Computed values

We ran r²SCAN+rVV10 on the etch step (*N)2(*NH)SiF + HF(g) + HF(g) → (*N)2SiF2···*NH2 + HF(g) (HF adding across the Si-N back bond (to *NH), with a second HF as the proton's relay) on OH/NH-terminated β-Si3N4(0001) (6.0 OH/nm², 6.0 NH/nm²) (1.50 nm² cell) (remark: the surface is metastable, as it has a lower form) and found that its outward dipole difference per cell, μ_final − μ_initial, between the surfaces after and before the step, with any gaseous product desorbed is 0.31 e Å.
When the etch step (*O)2SiF2 + H2O(g) → (*O)SiF2(OH) + *OH (H2O breaking the Si-O back bond; once the site has reacted with 1 HF) on low-cristobalite SiO2(101) surface with 4.9 F per 100 Å² (1.63 nm² cell) is calculated with r²SCAN+rVV10, the outward dipole moment of the cell with the products adsorbed, relative to the unreacted surface is 0.29 e Å.
When the etch step (*Ge)(*GeH)2GeH + HF(g) → (*Ge)(*GeH)GeHF + *GeH2 (HF breaking the Ge-Ge chain bond) on H-covered Ge(110) with one adatom bound to each topmost Ge (1.36 nm² cell) is calculated with r²SCAN+rVV10, the difference in outward supercell dipole between the transition state and the starting surface (TS minus surface) is -0.15 e Å, the charge q on the reacting F at the TS geometry by Hirshfeld partitioning is -0.14 e, the charge q on the reacting H at the TS geometry by Hirshfeld partitioning is 0.05 e and the outward dipole moment of the cell with the products adsorbed, relative to the unreacted surface is -0.13 e Å.
When the reaction Si-H* + AlMe2Cl → Si-AlMeCl* + CH4 (ligand exchange on a hydrogen-ended surface) on Si(100)-2×1 slab with the dangling bond of every dimer atom saturated by one H (1.18 nm² cell) is calculated with r²SCAN+rVV10, the transition-state shift in the cell's outward dipole with respect to the surface before the reaction step is 0.15 e Å, the Hirshfeld charge at the TS geometry of the Si atom taking part in the reaction is 0.00 e, the Hirshfeld charge at the TS geometry of the H atom taking part in the reaction is 0.00 e, the Hirshfeld charge at the TS geometry of the Al atom taking part in the reaction is 0.39 e, the Hirshfeld charge at the TS geometry of the C atom taking part in the reaction is -0.19 e and the μ_after − μ_before for the surface in this step (per cell, outward component, without any gaseous product) is 0.04 e Å.
We ran r²SCAN+rVV10 on the reaction SiCl3* + H* → SiCl2* + HCl(g) (elimination from an adsorbed fragment; the group's Cl leaves with the other site's H, and its Si atom bonds to that site) at two bonded surface atoms (Ge-SiCl3 and Ge-H) on silicon (110) passivated with hydrogen except at the sites involved (1.25 nm² cell) and found that its μ_after − μ_before for the surface in this step (per cell, outward component, without any gaseous product) is 0.05 e Å.